Within HSE06 hybrid DFT, interstitial H near the interface of HfO2/SiO2 on Si(110) (2.7 Å into the amorphous SiO2 from interface 4, the lower (110) face of Si against SiO2, bonded to 1 O at charge +1, bonded to 1 H at charge -1, Fermi level at the VBM of Si, against H2 molecules) (remark: one site in one model; its depth differs with its charge; not checked against measurements) is found to have a formation energy of the +1 charge state of 0.29 eV.
Within r2SCAN+rVV10, the reaction BuCCH → C6H9* + H* (by C-H scission, opening one of the surface's Si-O bonds; BuCCH = 1-hexyne) on model SiOCH: methylated a-SiO2, 2.8 Si-CH3 nm⁻², 1.4 OH nm⁻² (lateral cell area: 1.45 nm²) (remark: this method missed its lab check on barriers; one patch of a glass that a learned potential made; the slab may have a lower form) is found to have a ΔE‡ (from the adsorbed state) of 2.48 eV and an ETS − E(separated reactants) of 1.70 eV.